Simulation summary

4H-SiC (P6_3mc, No. 186), Pd incorporated on the Si sublattice, 4H polytype, charge -1, spin 3/2, on the hexagonal site of Si, about C3v symmetry, nucleus: C with 3 Si at 1.83 to 1.84 Å and 1 Pd at 2.09 Å, 2.09 Å from the atom with the most spin; HSE06 hybrid DFT; isotropic ¹³C hyperfine coupling constant 17.7 MHz; dipolar part of the ¹³C hyperfine interaction, (A∥ − A_iso)/2 7.86 MHz; site spin magnetisation (Voronoi-cell integration) 0.294 electrons; local s-channel spin population (PAW-sphere projection) 0.012 electrons; atomic p spin population ρ_p (PAW sphere) 0.142 electrons